amorphous In-Ga-Zn oxide (In:Ga:Zn = 2:1:1), In atom (bonded to 5 O; to 6 O without the defect; 2.41 Å from the defect) at an O vacancy holding one H (charge +1; as H on metal; the missing O was bonded to 3 In and 1 Zn; nearest metals In at 2.0 Å, Zn at 2.0 Å, In at 2.3 Å, In at 2.4 Å and Ga at 3.2 Å) by r2SCAN meta-GGA (remark: such values missed their lab check, which had only other elements; a learned potential made the glass) => ¹¹⁵In quadrupolar coupling constant C_Q -99 MHz, electric-field-gradient (EFG) asymmetry η 0.49
the aqueous cleavage of the Si-O bond of Si(OH)3-OB(OH)2 (a cluster model of borosilicate glass) by water (helped by NH3), 3 further explicit waters, etchant at 1 mol/L, associative path by PBE0-D3(BJ)/SMD//B3LYP-D4 (remark: this method missed its lab check; the change with temperature is unreliable) => log10 of the per-bond transition state theory rate in s⁻¹ at 80 °C in 1 M etchant 3.6
In-site-doped InP (F-43m) with 6.1×10²⁰ Ca atoms per cm³ (3.12% of that sublattice), periodic array of neutral dopants, at the undoped r2SCAN+rVV10 lattice, site symmetry -43m by r2SCAN meta-GGA (remark: not checked against measurements) => average bond length around Ca 2.718 Å, off-site displacement of the calcium atom 0.00 Å, mean radius R1 of the replaced atom's first coordination shell in the dopant-free host 2.549 Å
α-cristobalite SiO2(101) slab with F coverage 4.9 nm⁻² and 4.9 nm⁻² of additional HF, recoil ejection of HF from the surface, kick along the outward normal to the group HF as a whole, which has no covalent bonds to the surface and whose F lies 1.21 Å below the highest atom, 1.63 nm² cell at 0 K by r2SCAN meta-GGA => r(F–H) within the group, before the kick 0.99 Å, H-O distance at its nearest contact with the surface (before the kick) 1.46 Å, initial net Bader charge of the group -0.06 e, net atomic charge from Bader analysis of the F atom about to be kicked -0.85 e
reaction Sc(acac)3* → Sc(acac)2* + acac* on Al/Sc-terminated Al3Sc(111) precovered with 10.3 Sc per nm², 2.03 nm² cell, acac: acetylacetonate by RPBE//rev-vdW-DF2 (remark: the surface itself rearranges; it may split as it lands; the saddle has no imaginary mode on a rigid slab) => Ea from the adsorbed reactant 0.64 eV
Cu (Fm-3m), solute Sb on the (111) surface, unreconstructed, with the A step (close-packed, with a square microfacet), on the vicinal (557) surface with terraces 12.4 Å wide, one Sb per 7.6 Å of step, with Sb in place of a top-layer Cu atom at the step's foot by DFT (PBEsol) (remark: converged only to about 0.04 eV) => work function change relative to the clean surface 0.01 eV
Al3Zr (I4/mmm), free-standing 1.08 nm thick (001) film, D023 structure, 7 atomic layers, both faces Al-terminated and cut 2.14 Å above the next Al/Zr layer by PBEsol on rescaled r2SCAN geometries => g(EF), electronic density of states per atom at the Fermi level 0.513 states/(eV atom)
initially bare monoclinic HfO2(-111), then modified (O replaced by 2 F: 0.8 per nm²), recoil ejection of HfF2 from the surface, kick along the outward normal to the group HfF2 as a whole with ligands that it shared with its neighbours, which has 5 Hf-O and 3 F-Hf bonds to the surface and whose Hf lies 1.23 Å below the highest atom, 1.31 nm² cell at 0 K, one trajectory after a recoil of 21.24 eV by r2SCAN molecular dynamics => ΔPE at 129.7 fs 14.30 eV, ΔPE at 171.08 fs 13.74 eV, ΔPE at 222.78 fs 13.51 eV
sphalerite (ZnS), Sn_S defect by G0W0 from r2SCAN + r2SCAN relaxation energies (remark: the host's gap may be too narrow; not converged with the cell's size; not checked against measurements) => (1−/2−) CTL above the VBM 3.34 eV
cubic Al1 Ga3 P4 (P-43m, no. 215), Ir_Ga defect, an ordered alloy by G0W0 from r2SCAN + r2SCAN relaxation energies (remark: spin-orbit coupling matters here, and is left out; less sure for a partly filled d or f shell; a charge may not be stable; a lower state may be missing; not converged with the cell's size; not checked against measurements) => (2+/1+) CTL above the VBM 0.29 eV
Al(CH3)3 adsorbed on the Ru(0001) surface with 2.5 preadsorbed acetylacetonate ligands per nm², 1.59 nm² cell, acac: acetylacetonate by optB88-vdW//rev-vdW-DF2 (remark: the same calculation in rev-vdW-DF2 missed its lab check on clean surfaces; an adsorbed state may be short-lived) => adsorption energy, with more negative values meaning stronger binding -1.46 eV
bare (0001) face of alpha-phase Al2O3, etch step SF6(g) → 3 F (each on 1 Al) + SF3 (near the surface, with no covalent bond to it), where the SF3 is held as a cation (SF6 breaking its S-F bond), 1.37 nm² cell by r2SCAN+rVV10 (remark: not checked against measurements) => energy of adsorption before the reaction step (negative if bound) -0.46 eV, E(product) − E(separated reactants) -2.62 eV
Cl⁻ loss from gaseous TiCl4(thf) upon electron attachment to leave TiCl3(thf), thf: tetrahydrofuran by r2SCAN-D4//ωB97X-D3(BJ) (remark: not checked against measurements) => thermodynamic energy threshold E_thr at 0 K -0.07 eV
CH3N(CH3)CH2CH2NCH* dissociation to CH3N(CH3)CH2CH2N* + CH* on Ni2Al3(10-11)-Al by rev-vdW-DF2 (remark: not checked against measurements) => ΔE of reaction with adsorbates at infinite separation -1.42 eV
a single Na adatom on TiN(111), with a full layer of O in the places of the next N by r2SCAN+rVV10 (remark: an idealized termination) => dTS(ad–O), shortest, lowest-barrier hop 2.26 Å, Δz from the clean surface's topmost atom, at the saddle point of the hop with the lowest activation energy 1.77 Å, net atomic charge from Bader analysis at the saddle of the easiest hop 0.93 e, absolute Hirshfeld spin moment of the adatom at the saddle point of the easiest hop 0.00 μ_B
orthorhombic Si2 Zr1 (Cmcm, no. 63), cleavage on the (001) plane, C49 structure, axes c < a < b, cut between atomic planes 1.83 Å apart, with Zr and Si outermost on both sides by RPBE on rescaled r2SCAN geometries (remark: not checked against measurements) => ideal work of separation to form two surfaces relaxed with (1×1) periodicity 2.62 J/m2, unrelaxed work of separation (both surfaces combined) 2.96 J/m2, ideal cleavage strength (rigid separation, estimated at the opening where the r2SCAN stress peaks) 26.9 GPa